Computed values

SevenNet-l3i5 (machine-learned potential) run on GaAg4V2Si (R-3m) finished: elastic stiffness constant C11 = 150.1 GPa, elastic stiffness constant C12 = 123.1 GPa, elastic stiffness constant C13 = 101.7 GPa, elastic stiffness constant C33 = 157.1 GPa, elastic stiffness constant C44 = 4.10 GPa
PBE run on RuBiO3 (R3c) finished: density of states within about 0.2 eV of the Fermi energy = 0.695 states/eV per atom, G_Hill = 52.56 GPa, VRH Young's modulus = 140.5 GPa, elastic stiffness constant C11 = 267.0 GPa, elastic stiffness constant C12 = 187.3 GPa, elastic stiffness constant C13 = 98.81 GPa
PBEsol run on Mg2Co3Fe3C2 (P4mm), uniaxially strained by +0.5% along [110] finished: magnetic moment per atom = 0.51 Bohr magnetons per atom
PBE run on FeAgK2F6 (Fm-3m) (remark: not the ground state) finished: magnetic moment per atom = 0.50 Bohr magnetons per atom
PBEsol run on AlBiPAs (Pmm2) finished: mean Fermi speed = 5.526 10⁵ m/s
r2SCAN run on ordered In0.25Ga0.75P0.75Sb0.25 (Pmm2) finished: theoretical bandgap = 0.15 eV
PET-OMat-S+D3(BJ) (machine-learned potential) run on In3P2As (Pmm2) finished: bulk modulus B_0 = 61 GPa
PBEsol run on Ni5PtGe2Si4 (Pm), +3% biaxial strain in (010), no Poisson relaxation (remark: doubtful) finished: elastic strain energy = 25.48 meV per atom
PBEsol run on NbTeF2 (P4/mmm) finished: Debye temperature (elastic) = 327.0 K
PBEsol run on Y6ScInN8 (C2/m) finished: theoretical lowest direct bandgap = 0.627 eV
r2SCAN+rVV10 run on Sr3P4 (Fdd2) (remark: doubtful) finished: hole conductivity effective mass (directional harmonic mean) = 1.258 m₀
PBE+U run on V5MoNaO15 (Cm) finished: a-axis lattice constant = 16.00 Å, unit cell dimension b = 3.737 Å, unit-cell edge length c = 10.29 Å, β (conventional cell) = 109.7 deg
LAK run on Zn3Mg3S5Se (P3m1), uniaxially strained by -0.75% along [11-20] finished: hole conductivity effective mass (directional harmonic mean) = 0.547 m₀
PBEsol run on W2MoS3Se3, sheet, +1.2% uniaxial strain in its plane, at right angles to a shortest lattice vector (remark: doubtful) finished: EA = 3.70 eV
PBE run on ordered Cd0.8Zn0.2Te (Imm2), -2% (001) biaxial strain finished: theoretical lowest direct bandgap = 0.648 eV [experiment: Cd0.8Zn0.2Te (alloy, F-43m): optical gap = 1.57 eV (300 K, transmission cut-on energy, optical transmission)]
rVV10 run on BiLaN2Br2 (Pmm2) (remark: doubtful) finished: density of states within about 0.2 eV of the Fermi energy = 0.424 states/eV per atom